Computed values

Sn2SeTe (11-20) surface (space group R-3m), 8.6 Å film | DFT (PBEsol) | ionization energy: 4.51 eV
InAl2BP4 (11-20) surface (space group P3m1), 5.6 Å film | PBE0@PBE | ionization energy: 5.92 eV
alpha-V2O5 (space group Pmmn), sheet, 1 layer | HSE06 hybrid DFT | ionization energy: 9.84 eV
In2GaAs2Sb (11-20) surface (space group P3m1), 8.6 Å film | DFT (PBEsol) | ionization energy: 4.84 eV